Crystal & Symmetry & System & Functional & Cubic forces at classical thermal displacements percent of harmonic & Four phonon percent of heat carrying phonons scattering & Tunnelling percent of conductivity \\
\hline
Ag3NbSe4 & P-43m, cubic & T = 300 K & r2SCAN+rVV10 & 20 & 35 & 4 \\
BaInAlF6 & P3m1, trigonal & T = 300 K & DFT (r2SCAN) & 18 & 26 & 32 \\
Cu2ZnSnSe3S & P1 & at 300 K & DFT (r2SCAN) & 22 & 15 & 2 \\
Al2MoO6 & P42/mnm, tetragonal & T = 600 K & DFT (r2SCAN) & 19 & 10 & 21 \\
CaCd2P2 & P-3m1, trigonal & T = 300 K & DFT (r2SCAN) & 22 & 10 & 2 \\
AuIn5Te8 & C2, monoclinic & T = 300 K & r2SCAN+rVV10 & 21 & 22 & 9 \\
AgWSbO6 & P-31c & at 300 K & DFT (r2SCAN) & 15 & 16 & 12 \\
Fe2P-type BaCl2 & - & T = 300 K & r2SCAN+rVV10 & 21 & 13 & 20 \\
PdSe & P42/m & at 600 K & DFT (r2SCAN) & 24 & 20 & 6 \\
BiAl2Se4 & P4/nnc, tetragonal & T = 300 K & r2SCAN+rVV10 & 17 & 6 & 5 \\
Al2WO6 & P-31m, trigonal & T = 300 K & DFT (r2SCAN) & 11 & 2 & 2 \\
Cs2HgSe2 & Pbam, orthorhombic & T = 300 K & r2SCAN+rVV10 & 27 & 12 & 16 \\
Al3CrO6 & Pc & at 600 K & r2SCAN+U & 15 & 5 & 10 \\
KAs4O6Br & P6/mmm, hexagonal & T = 300 K & r2SCAN+rVV10 & 15 & 23 & 11 \\
double perovskite Ba2MgTeO6 & - & T = 300 K & DFT (r2SCAN) & 15 & 6 & 3 \\
SiTe2 & I-42d, tetragonal & T = 300 K & r2SCAN+rVV10 & 17 & 9 & 2 \\